Simulation summary

When TaNb5CN2 in Cm, #8 is calculated with PBEsol, the near-Fermi-level density of states (DOS, window half-width ≈ 0.4 eV) is 0.370 states/eV per atom.
We ran PW91 on the (010) surface of CoAs in Pnma (6.9 Å film) and found that its near-Fermi-level density of states (DOS, window half-width ≈ 0.4 eV) is 0.842 states/eV per atom.
We ran PBE+D3(BJ) on Bi replacing Te (Bi_{Te}) in ordered PtSSe0.5Te0.5 in Pm, #6 (1 in every 8 substituted) (remark: doubtful: the average over energy may be far from the value at the Fermi level itself, and can even change the other way) and found that its near-Fermi-level density of states (DOS, window half-width ≈ 0.4 eV) is 0.242 states/eV per atom.
We ran PBEsol on a neutral B interstitial in BaRu2P2 in I4/mmm (25-atom cell) and found that its near-Fermi-level density of states (DOS, window half-width ≈ 0.4 eV) is 0.368 states/eV per atom.
We ran r2SCAN on Cl substituting for N (site 5 of 7) in Hf2ZrTi4N7 in I4mm (14.3% Cl) and found that its near-Fermi-level density of states (DOS, window half-width ≈ 0.4 eV) is 0.398 states/eV per atom.
When GeSi3C3Sn in R3m, #160 is calculated with r2SCAN, the near-Fermi-level density of states (DOS, window half-width ≈ 0.4 eV) is 0.091 states/eV per atom.
We ran PBEsol on ordered ZrIn1.5Al1.5 in P-4m2, #115 and found that its near-Fermi-level density of states (DOS, window half-width ≈ 0.4 eV) is 0.487 states/eV per atom.
When Ti2NbVSi8 in C222, #21 is calculated with PBEsol, the near-Fermi-level density of states (DOS, window half-width ≈ 0.4 eV) is 0.319 states/eV per atom and the ΔH_mix relative to TiVSi4 (F222) and TiNbSi4 (F222) is 1.682 meV per atom.